First-principles data

Task: estimate the LDA result for WSeS [P-6m2, no. 187].
Answer: harmonic mean of the directional hole effective masses 0.770 m_e

Experiment gives InGaO3 (β-Ga2O3 type, C2/m) a band gap of 3.3 eV (approximate).
Task: estimate the PBE result for InGaO3 [R32, no. 155].
Answer: calculated min. direct gap 1.623 eV

Task: estimate the PBE result for HfTi3Si4 [Pmmm] (+0.5% biaxial strain in the (001) plane).
Answer: largest Hf–ligand distance in the first coordination shell 2.917 Å and εzz (z normal to the (001) plane) -0.435 %

Q: What does PET-OMat-S+D3(BJ) (machine-learned potential) give for ordered MgS0.5Se0.375Te0.125 [P3m1, no. 156] ((0001) biaxial strain, ε∥ = +2.25%, ε⊥ = 0)?
A: The E(ε) − E(0) is 8.856 meV atom⁻¹ and the half-trace of the in-plane stress tensor (compression negative) is 2.421 GPa.

Q: What does PBEsol give for GeTi3O8 [C2/m, no. 12]?
A: The calculated Eg is 1.41 eV.

Task: estimate the r2SCAN result for ordered In0.5Al0.5P0.5Sb0.5 [R3m, no. 160].
Answer: D(E) averaged from about 0.2 eV below to about 0.2 eV above EF 0.031 states/eV per atom

Q: What does PBEsol give for Co15Al4 [P4/mmm, no. 123] (under biaxial strain of -2% in the (001) plane)?
A: The εzz (z normal to the (001) plane) is 3.725 %.

Q: What does rigid-ion Morse (force field) give for ordered Ge0.25Si0.75O2 [C2, no. 5]?
A: The volume is 14.5 Å^3/atom.